First-principles data

When an O atom (bonded to 2 In and 1 Ga; 2.77 Å from the defect) at interstitial H (charge -1; as a hydroxyl; nearest metals Zn at 2.4 Å, In at 2.6 Å, In at 2.6 Å, In at 2.9 Å and Zn at 3.2 Å) in low-density amorphous InGaZnO<sub>4</sub> (4.75 g/cm³) is calculated with DFT (r2SCAN) (remark: such values missed their lab check; a learned potential made the glass; it may ionize in a larger cell; metals trap two of the electrons, and in HSE06 such forms are almost never as stable as charge +1), the ¹⁷O quadrupole coupling C_Q (eQV_zz/h) is 5.38 MHz and the η (EFG) is 0.04.
We ran ωB97X-D3(BJ) on the gas-phase reaction NH3 + cyclo[OSiH2OSiH2OSiH2OSiH2] → NH2SiH2OSiH2OSiH2OSiH2OH (second reactant: a molecular model of a siloxane ring of four Si; surface modeled: silica) and found that its change in entropy from reactants to products at 298 K and 1 bar is -126.6 J/(mol K) and its ZPE contribution to the enthalpy of reaction is 4.9 kJ mol⁻¹.
When a slab model of the tetragonal HfO<sub>2</sub> (101) surface (P42/nmc, free-standing, 6 cation layers) (indexed on a 3.6 × 3.6 × 5.2 Å cell, bare, doped with 1 Al for Hf and 1 F for O per 45 Å² cell, dopants in the second cation layer) is calculated with one-shot HSE06 on r2SCAN+rVV10 orbitals and geometries (remark: not checked against measurements; the doped film is only metastable; the k-mesh can miss a band edge), the E<sub>vac</sub> − E<sub>VBM</sub> at the surface closest to the dopants is 7.30 eV, the ionization energy at the surface far from the dopants is 7.90 eV, the EA (surface nearest the dopants) is 1.90 eV, the depth of the conduction band minimum below the vacuum level of the far face is 2.50 eV and the calculated bandgap energy (counting any surface states) is 5.4 eV.
When the Σ11 (554)/(-1-18)[1-10] asymmetric tilt grain boundary in bcc Mo is calculated with DFT (r2SCAN), the shortest Mo–Mo interatomic distance is 2.40 Å.
We ran r2SCAN+rVV10 on the band of the Si-O stretch of O bonded to Mo and Si (mixed with the Mo-O stretch of O bonded to Mo and Si; one mode per cell) at the reacting site after the step MoO2Cl2 → MoO2Cl* + Cl* on bare Si(100), with buckled dimers (p(2×2)) (1.2 nm² cell) (remark: the product may have lower forms) and found that its harmonic frequency is 780 1/cm.
We ran rev-vdW-DF2 on H<sub>2</sub> on I-precovered Rh(111) (6.0 I/nm²) (1.01 nm² cell) and found that its minimum adsorbate–surface H–Rh distance is 1.70 Å and its adsorbate H–H bond length is 0.90 Å.
We ran r2SCAN+rVV10 on α-cristobalite SiO2(101) (4.9 single silanols per nm²) with adsorbed TiI4 (coverage 0.61 per nm², intact) and found that its shortest Ti-O bond length between adsorbate and surface is 2.26 Å, its shortest hydrogen bond donated by surface O-H groups, H···I distance is 2.77 Å and its largest-magnitude change in I-Ti bond length on adsorption (signed) is 0.103 Å.
We ran DFT (PBEsol) on Ru [P6<sub>3</sub>/mmc] (in shear on (11-22) along [11-2-3], other stresses relaxed) and found that its Cauchy shear stress at 1.4% shear strain is 3.14 GPa, its Cauchy shear stress at 3.5% shear strain is 7.78 GPa, its Cauchy shear stress at 7% shear strain is 14.9 GPa, its Cauchy shear stress at 10.5% shear strain is 20.5 GPa, its Cauchy shear stress at 14% shear strain is 24.0 GPa and its Cauchy shear stress at 15.8% shear strain is 24.8 GPa.
We ran r2SCAN+rVV10 on orthorhombic Pca2₁ HfO<sub>2</sub> ((101) film at +1% biaxial strain, single domain, axis 1 the long one and 3 along the polarization as counted from fluorite) and found that its clamped-ion piezoelectric coefficient e33 is 0.62 C/m2, its relaxed-ion minus clamped-ion piezoelectric constant e33 is -1.97 C/m2 and its elastic constant C33 without internal-strain relaxation is 448 GPa.
We ran transition-state theory on ωB97M(2)//PBE0-D3(BJ) on the gas-phase reaction GaEt3 + H2O → GaEt2(OH) + C2H6 (remark: not checked against measurements; the barrier from the reactants' complex may be much higher) and found that its log10 of the pseudo-first-order rate constant in s⁻¹ at 100 Pa of co-reactant and 200 °C is -2.9, its log10 of the pseudo-first-order rate constant in s⁻¹ at 100 Pa of co-reactant and 300 °C is -1.9 and its log10 of the pseudo-first-order rate constant in s⁻¹ at 100 Pa of co-reactant and 400 °C is -1.2.
When a surface Co atom (bonded to 7 Si, and to S of the adsorbate; 0.3 Å below the adsorbate-free surface's top heavy atom) beside intact adsorbed H2S on CoSi<sub>2</sub>(111) (bare, Si-Co-Si termination) (coverage 0.91 per nm²) is calculated with RPBE ΔSCF on r2SCAN+rVV10 geometries (remark: its lab check passed, but had no case like this; its calibration, in a metal, may not carry over; at best metastable, as a reacted form is lower), the Co 2p3/2 XPS peak position on a Fermi-referenced binding-energy scale calibrated with one measured line is 778.45 eV.
When La on Zr's site in HfZrO4 [Cmmm] is calculated with r2SCAN with HSE06 band edges + a polaron self-interaction correction (remark: less sure for a partly filled d or f shell; the host's gap may be too narrow; this method missed its lab check), the (−1/0) CTL above the VBM is 0.57 eV and the (−1/0) CTL below the CBM is 4.73 eV.
We ran ωB97X-D3(BJ) on gaseous SiHClBr⁻ (singlet, anion of: bromochlorosilyl radical) and found that its zero-point energy E<sub>ZP</sub> is 0.269 eV.
We ran r2SCAN+rVV10 on the reaction Hf(NMe2)4 → Hf(NMe2)3* + NMe2* (Hf(NMe2)4 = tetrakis(dimethylamido)hafnium) at a full inhibitor layer of methanethiol (bound by MeSH → CH3S* + ½ H2; 6.1 per nm²) on clean Cu(111) surface (1.48 nm² cell) (remark: a surface atom is drawn up, over an unknown barrier; an unconfirmed saddle) and found that its reacting Hf···N separation at the transition state is 3.35 Å and its reacting N···Cu separation at the transition state is 2.02 Å.
We ran r2SCAN+rVV10 on a surface O atom (bonded to Mo of the adsorbate; 3.0 Å above the adsorbate-free surface's top heavy atom) beside reacted MoF6 (split into F5MoO (with O from the slab, on Ti) and F (on Ti)) on hydroxylated anatase TiO<sub>2</sub>(001) at a terminal OH coverage of 4.7 nm⁻² (coverage 0.78 per nm²) (remark: the real surface's full reconstruction is left out; other products may be lower) and found that its surface–adsorbate O–Mo bond length is 1.65 Å.
We ran B2GP-PLYP-D3(BJ)//ωB97X-D3(BJ) on the gas-phase dissociation C2F4 → CF2 + CF2 (parent molecule: tetrafluoroethylene) (remark: not checked against measurements) and found that its 0 K bond dissociation energy is 2.98 eV.
We ran PBE0-D3(BJ) on the gas-phase reaction InCl2(NH2) → InCl2 + NH2 (remark: not checked against measurements) and found that its DH_298 (bond dissociation enthalpy) is 275.8 kJ mol⁻¹ and its ΔS(298 K, 1 bar) for the reaction is 153 J/(mol K).
When an extra Y atom in amorphous Si3N4 (charge +1, Fermi level at mid-gap, mean over cells' lowest sites) is calculated with DFT (r2SCAN) (remark: not checked against measurements; a learned potential made the glass; the guest binds to a flaw of the glass in some cells; the glass settled further in some cells), the formation energy in the Y-rich limit (bulk Y reference) is -1.76 eV and the solution energy relative to an isolated Y atom is -5.87 eV.
When the CHOH* fragmentation step giving CH* + OH* on an Ir(211) slab is calculated with harmonic transition-state theory on optB88-vdW//rev-vdW-DF2 (remark: the same calculation in rev-vdW-DF2 missed its lab check on barriers), the 200 °C forward rate constant, log10(k/s⁻¹) is 3.6, the 300 °C forward rate constant, log10(k/s⁻¹) is 5.1, the 400 °C forward rate constant, log10(k/s⁻¹) is 6.2 and the base-10 logarithm of the per-site reverse rate constant in s⁻¹ at 300 °C and unit coverages is -0.8.
When a Si atom (bonded to 1 O at 1.66 Å and 3 Si at 2.37 to 2.61 Å; 1.4 Å from the defect's centre; 0.9 Å into the Si from the interface) at an O vacancy (charge 0; 0.4 Å into the Si from the interface) in a stack of SiO2 on Si(001) (model 3) is calculated with PBEsol ΔSCF on HSE06 geometries (remark: atoms' shifts narrowly missed their lab check; one small model of the interface; the frozen core made Si's shifts 12% too large in test molecules), the ΔE<sub>B</sub>(Si 2p) referenced to the mean E<sub>B</sub> inside the Si without the defect is 1.05 eV, the Si 2p ΔBE (initial-state part, ref. mean BE inside the Si without the defect) is 0.84 eV and the screening contribution to the Si 2p binding-energy shift with respect to the average inside the silicon without the defect is 0.21 eV.
When the TMCS/Ti(0001) adsorption system with a bare substrate surface (coverage 0.84 per nm², intact) is calculated with r2SCAN+rVV10 (remark: this method missed its lab check; the slab's magnetism is unchecked; the slab's magnetism is probably much exaggerated; at best metastable, as a reacted form is lower in r2SCAN+rVV10), the adsorbate binding energy E<sub>b</sub> (more negative = stronger binding) is -0.53 eV.
We ran r2SCAN+rVV10 on one V atom on free-standing monolayer h-BN with a 21.8° tilt boundary of pentagons and heptagons, with B-B bonds (where it lands from above) and found that its Bader charge on the V atom is 0.49 e, its atomic moment of vanadium by Hirshfeld analysis is 4.04 μ_B, its spin moment of the whole cell (N↑ − N↓) is 5 μ_B, its minimum V–N separation is 2.24 Å and its minimum V–B separation is 2.51 Å.
We ran ωB97M-V//ωB97X-D3(BJ) on the reaction AlCl2(OH2)(g) → AlCl2(g) + H2O(g) (remark: not checked against measurements) and found that its 0 K bond dissociation energy is 0.80 eV.
We ran RPBE ΔSCF on r2SCAN+rVV10 geometries on an F atom (bonded to Al and Ru of the surface) of reacted WF6 (split into F4W (on Al and Ru) and 2 × F (on Al and Ru)) on bare RuAl(110) (coverage 1.00 per nm²) (remark: not checked against measurements; other products may be lower) and found that its F 1s binding energy shift relative to F bonded to W in gas-phase WF<sub>6</sub> (work function of the adsorbate-free surface added) is -4.41 eV.